{"formula": "Cd2ZnS3", "sg": "Imm2", "xc": "r2SCAN", "calculated density [g/cm³]": 4.59, "energy above the convex hull of competing phases [meV/atom]": 12, "atomization energy per atom [eV atom⁻¹]": 2.93}
{"formula": "In2(CN2)3", "sg": "R-3c, #167", "xc": "r2SCAN", "calculated density [g/cm³]": 3.75, "energy above the convex hull of competing phases [meV/atom]": -2, "atomization energy per atom [eV atom⁻¹]": 5.16}